Formula; Symmetry; System; lab value; Method; Remark; Result
Mo3AsP2; P-62c, hexagonal; -; -; PBEsol+DMFT; -; "largest lasting magnetic moment of any d shell in the paramagnetic regime 0.081 μB; max. instantaneous d moment 1.729 μB; quasiparticle mass enhancement 1/Z 1.098"
Hg4MgSeTe4; R3m, rhombohedral; -; -; PET-OMAD-S (machine-learned potential); -; wavenumber of the lowest-lying optical phonon at the Brillouin zone centre (negative if imaginary) 13.37 1/cm
CsRb2LiF4; Imm2; -; -; r²SCAN+D3(BJ); -; average volume per atom 20 A^3/atom
Sb6S2Se2Te5; C2/m; -; -; HSE06+D3(BJ); -; calculated lowest direct bandgap 0.661 eV
SiC2N4; Pn-3m, cubic; P = 4 GPa; -; PBEsol; -; static εr 5
BeO; P63/m; -; "BeO (P63mc): thermal conductivity 240 W/(m K) (substrate ceramic); BeO (bromellite, P63mc): thermal conductivity 370 W/(m K) (in the basal plane)"; r2SCAN; -; "wavenumber of the lowest-lying optical phonon at the Brillouin zone centre (negative if imaginary) 246.1 1/cm; κl,avg (300 K) 83.40 W m⁻¹ K⁻¹; lattice thermal conductivity κ⊥ (normal to c) at 300 K 55.91 W m⁻¹ K⁻¹; κL along the c axis at 300 K 138.4 W m⁻¹ K⁻¹; mean phonon thermal conductivity κph at 300 K, excluding phonon-isotope scattering 83.63 W m⁻¹ K⁻¹"
Ba4S3Se; Pm-3m; -; -; PET-MAD-S 1.6+D3(BJ) (machine-learned potential); without LO-TO splitting; maximum zone-center phonon frequency (no LO-TO splitting) 172 1/cm
ordered Ga0.875Al0.125N; R3m, rhombohedral; -; -; r2SCAN; -; "density 5.782 g/cm3; average nearest-neighbor distance 1.935 Å; a 3.169 Å; c lattice constant 62.11 Å; N-site bond length averaged over the 4 nearest neighbours 1.941 Å"
AlGa2N2P; Imm2, orthorhombic; (100) in-plane biaxial strain of +1.5%; -; r2SCAN; -; wavenumber of the lowest-lying optical phonon at the Brillouin zone centre (negative if imaginary) 156.8 1/cm
AlNaS2; I-4m2, tetragonal; -; -; HSE06; -; calculated energy gap 3.6 eV
Al2Pt4ScY; P-6m2, hexagonal; -; -; HSE06; doubtful: it includes the strain energy of another functional's geometry; ΔEf -1.3 eV atom⁻¹
CuIr; R-3m, rhombohedral; -; -; PBEsol; -; "C13 170.2 GPa; C33 409.3 GPa; C44 87.46 GPa; νH 0.323; isotropic aggregate VP 5.055 km/s; polycrystalline shear wave velocity 2.587 km/s"
Al5P2AsN2; I-4m2, tetragonal; P = 3 GPa; -; PBEsol; doubtful: two programs disagree under PBEsol; ne − no 0.068
ordered Mg0.5Cd0.5S; P3m1, trigonal; -3% axial strain in the [1-100] direction; -; RS-DDH; -; calculated energy gap 3.3 eV
GaKGeSeS3; P1, triclinic; -; -; HISS; -; calculated energy gap 4.3 eV
AlNiCo2Nb2; P2/m, monoclinic; -; -; LDA (VWN); -; electronic density of states near the Fermi level (within about 0.4 eV) 0.884 states/eV per atom
Co4ZrMg; F-43m, cubic; -; -; LAK; -; magnetization M 1.0 μB per atom
Zn3CdMgS5; R3m, rhombohedral; (0001) in-plane biaxial strain of -1%; -; r²SCAN+D4; -; "strain energy per atom 1.750 meV atom⁻¹; average in-plane stress (tensile positive) -1.348 GPa"
CdSiF6; R-3, rhombohedral; -; -; PBEsol; -; static εr 6
Bi5SbWO12; P1, triclinic; (010) in-plane biaxial strain of +1.5%; -; r2SCAN; -; "maximum first-shell Bi–neighbour separation r_max 2.990 Å; out-of-plane strain normal to (010) -0.918 %"
In4NP3; Amm2, orthorhombic; -; -; PBEsol; -; calculated energy gap 0.0 eV
Zn3SSe2; Cmc21; -; -; r2SCAN; -; average volume per atom 22 A^3/atom
CuCaGe; P-6m2, hexagonal; cell parameters taken from SrCuGe; -; r²SCAN+SOC; -; "electronic density of states near the Fermi level (within about 0.2 eV) 0.486 states/eV per atom; average electron speed at the Fermi level 6.098 10⁵ m/s"
AgKF2; R-3m, rhombohedral; -; -; HSE06+BSE; -; "binding energy of the lowest zero-momentum exciton 2.561 eV; lowest bright exciton energy 3.501 eV"
In2GeBr2I2; C2/m; -; -; LDA; doubtful: it includes the strain energy of another functional's geometry; ΔEf -0.7 eV atom⁻¹
Ag2ZnLu3Li3; P-6, hexagonal; -; -; r2SCAN; -; "density 7.395 g/cm3; average nearest-neighbor distance 2.817 Å; a 7.058 Å; c lattice constant 4.303 Å; average distance from Zn to its 3 nearest neighbors 2.756 Å; average distance from Ag to its 3 nearest neighbors 2.740 Å"
TaVCN; P63mc; -; -; HSE06; -; average volume per atom 10 A^3/atom
ZnNi2Sb; Fm-3m, cubic; -; -; HSE06; -; "electronic density of states near the Fermi level (within about 0.2 eV) 0.269 states/eV per atom; average electron speed at the Fermi level 9.296 10⁵ m/s"
ZnAu2Ni; P4/mmm, tetragonal; -; -; PBEsol; without LO-TO splitting; maximum zone-center phonon frequency (no LO-TO splitting) 206 1/cm
Li2RbCsSe2; P4mm, tetragonal; -; -; r²SCAN+D3(BJ)-ATM; -; average volume per atom 27 A^3/atom
ZnZrSc; P4/nmm, tetragonal; -; -; SevenNet-l3i5 (machine-learned potential); -; average volume per atom 21 A^3/atom
Fe2MnGe3; Cmmm, orthorhombic; -; -; r2SCAN; -; magnetization M 1.1 μB per atom